Sc4AgZn [P4/mmm], (110) surface, 4.6 Å film | DFT (LDA) (remark: doubtful: it includes the strain energy of another functional's geometry) | surface energy γ 1.22 J/m²